DFT results

compound & space group & system & method & remark & work function Φ [eV] \\
\hline
(100) TiPt7 surface & No. 139 & 3.9 Å thin film & SG4 & - & 5.32 \\
(11-20) TiTaZnC surface & No. 160 & 6.1 Å thin film & HSE06 & - & 3.07 \\
(110) MgVCo2 surface & No. 123 & 6.1 Å thin film & r2SCAN+rVV10 & doubtful & 4.51 \\
(010) Sc3Te2S2 surface & No. 12 & 9.4 Å thin film & r2SCAN+SOC & - & 4.01 \\
V8Au & I4/mmm & (101) surface, 8.7 Å film & PBEsol & - & 3.81 \\
(010) Ti2TaNb3 surface & No. 2 & 5.3 Å thin film & SOGGA & - & 3.69 \\
(110) Fe4IrAl5 surface & No. 123 & 4.1 Å thin film & HSE06 & doubtful & 4.50 \\
(100) U2Ir2Sn surface & No. 127 & 3.8 Å thin film & BEEF-vdW & - & 3.68 \\
(110) HfNb2CN2 surface & No. 107 & 6.7 Å thin film & HISS & doubtful & 2.53 \\
(110) half-Heusler ZrIrAs surface & No. 216 & 12.9 Å thin film & PBEsol & - & 3.90 \\
(110) Ti5Ru4Rh surface & No. 123 & 8.6 Å thin film & HSE06 & - & 4.60 \\
Hf2S3Te & - & neutral Te-on-S antisite (site 3 of 3) in a sheet, 36-atom cell & PBEsol & doubtful & 4.98 \\